First-principles data

Calculations on C40 WSi2 with PET-OMat-S (machine-learned potential) yield a shear modulus (Hill average) of 129.8 GPa, a Young's modulus (Hill average) of 324.1 GPa, an elastic constant C11 of 395.9 GPa, an elastic constant C12 of 84.33 GPa, an elastic constant C13 of 150.7 GPa and an elastic constant C33 of 368.9 GPa. Experiment gives WSi2 (I4/mmm) a shear modulus of 204 GPa and a Young's modulus of 468 GPa. With PBE, we obtain for delta-MoN in P63mc, no. 186 (+2% uniaxial strain along [0001], other dimensions held) (remark: doubtful) an energy relative to the unstrained cell of 8.559 meV/atom. With PBEsol, we obtain for WTiGe2 in Pmm2 (-2.25% uniaxial strain along [001]) a volume of 15 Å³ per atom. Calculations on SiO2 in P6222, no. 180 (+2% biaxial strain in the (11-20) plane) with PET-MAD-S 1.6 (machine-learned potential) yield an energy relative to the unstrained cell of 7.079 meV/atom and a mean in-plane stress, positive in tension of 4.149 GPa. With PBEsol, we obtain for Hf2ZrTiN4 in R3m, no. 160 a calculated band gap of 0.0 eV. Calculations on a sheet of TiSn2SSe5 with PBE (remark: doubtful) yield a work function of 5.6 eV. Calculations on HfGe2TiO8 in Pmm2, no. 25 with PBE+D3(BJ) yield a lattice constant a of 3.069 Å, a lattice constant b of 3.680 Å, a lattice constant c of 11.88 Å, a density of 6.184 g/cm³ and a mean distance to the nearest neighbour of 1.888 Å. Calculations on GeSiO4 in I41md, no. 109 (+0.5% biaxial strain in the (001) plane) with CHGNet 0.3.0 (machine-learned potential) yield an energy relative to the unstrained cell of 0.498 meV/atom and a mean in-plane stress, positive in tension of 1.800 GPa. Calculations on AgPO3 in Fd-3m with PW91 yield a calculated smallest direct gap of 0.800 eV. With PBEsol, we obtain for KPb2PCl2 in P-6m2 (at 8 GPa) (remark: without LO-TO splitting) a highest zone-center phonon frequency of 283 cm⁻¹. Calculations on CsCl-type GdAu (at 4 GPa) with LDA (remark: doubtful) yield a density of states within about 0.2 eV of the Fermi level of 0.930 states/eV per atom, a mean Fermi velocity of 4.318 10⁵ m/s and a spin polarisation near the Fermi level of -26.32 %. With PBEsol, we obtain for MnCo in P-6m2, no. 187 (-3% uniaxial strain along [0001]) a volume of 10 Å³ per atom.